Sm3ErO6 (space group Ia-3, cubic) | r2SCAN meta-GGA | volume per atom 15.8 Å³/atom
AlAsO3 (space group R-3) | r2SCAN+D4 | calculated band gap E$_{g}$ of an isolated single layer 5.27 eV
monoclinic O3 Se1 Sr1 (space group P2$_{1}$/m, No. 11) | HSE06 hybrid DFT | HSE06 conduction-band complexity factor 2.1 | HSE06 electron effective mass along the lightest direction 1.13 m₀ | m$_{e}$* (HSE06, heaviest direction) 3.97 m₀ | HSE06 minimum direct CB1–CB2 splitting near the CBM 0.52 eV | assured electron Fermi-surface complexity factor N$_{v}$*K* at the HSE06 level 2.1 | assured electron density-of-states effective mass (HSE06) 2.55 m₀
rhombohedral N1 O1 Zr3 (space group R$\bar{3}$, No. 148) | r2SCAN meta-GGA | elongation of the Wulff shape 1 | flatness of the crystal's equilibrium form 1 | average surface energy γ$_{avg}$ of the Wulff particle 1.84 J/m^2 | energy of formation for a particle 5 nanometres in size -1.743 eV per atom | ECS sphericity 0.95
rhombohedral tantalum carbide Ta$_{3}$C (space group R$\bar{3}$m, No. 166), (0001) face | r2SCAN meta-GGA | surface energy γ 2.97 J/m^2
orthorhombic Pd-Cu-Ga compound Pd$_{3}$CuGa (space group Cmcm, No. 63) | r2SCAN meta-GGA | volume per atom 13.9 Å³/atom
hexagonal niobium aluminum carbide Nb$_{3}$AlC$_{2}$ (space group P6$_{3}$/mmc, No. 194), interstitial Co (Co$_\text{i}$) | r2SCAN meta-GGA | Co binding energy (one added atom) -0.84 eV | excess volume of the cell with one added Co atom over the pristine cell 6.4 Å^3 | net spin moment change of the simulation cell after inserting one cobalt atom 0.62 μ_B
orthorhombic hafnium gallium nitride Hf$_{4}$GaN$_{2}$ (space group Cmcm, No. 63) | r2SCAN meta-GGA | volume per atom 14.9 Å³/atom
tetragonal silver zinc indium telluride AgZn$_{2}$InTe$_{4}$ (space group I$\bar{4}$2m, No. 121) | HSE06+D3 | volume per atom 29.9 Å³/atom
orthorhombic yttrium zirconium nitride YZr$_{3}$N (space group Pmn2$_{1}$, No. 31) | r2SCAN meta-GGA | heat of formation -0.75 eV per atom
cubic Zr-Ni-Ir compound ZrNi$_{4}$Ir (space group F$\bar{4}$3m, No. 216) | r2SCAN meta-GGA | incompressibility 227 GPa
cubic Zr-Cu-Ag compound ZrCu$_{4}$Ag (space group F$\bar{4}$3m, No. 216), (110) face | DFT (PBEsol) | surface energy γ 1.99 J/m^2
cubic nickel titanium silicide Ni$_{2}$TiSi (space group Fm$\bar{3}$m, No. 225) | r2SCAN meta-GGA | heat of formation -0.64 eV per atom
monoclinic zinc nickel tantalum nitride Zn$_{8}$NiTa$_{15}$N$_{32}$ (space group C2, No. 5) | r2SCAN meta-GGA | heat of formation -0.88 eV per atom
orthorhombic bismuth gallium oxide Bi$_{3}$GaO$_{6}$ (space group Cmc2$_{1}$, No. 36) | HSE06 hybrid DFT | calculated smallest direct gap 3.87 eV | calculated E$_{g}$ (with SOC) 3.01 eV
HfOsAs (space group F-43m) | r2SCAN meta-GGA | volumetric mass density 12.96 g/cm^3 | signed distance to the hull of all other phases (positive above) 400 meV per atom | cohesive energy of the solid 6.15 eV per atom | DOS at E$_{F}$ 0.95 per eV per atom